First-principles data

PBEsol run on α-cristobalite SiO2(101) with 4.9 single silanols per nm², band of the Si-O stretch of O bonded to Hf and Si (mixed with the Hf-O stretch of O bonded to Hf and Si; one mode per cell) at the reacting site before the step Hf-O-H* + GaMe3 → Hf-O-GaMe2* + CH4 (earlier: HfCl4 binds at O-H and loses Cl as HCl, then H2O replaces the grafted group's Cl with OH, releasing HCl (three times)), 1.6 nm² cell (remark: not checked against measurements) finished: infrared intensity (per cell, field normal to the surface) = 180 km/mol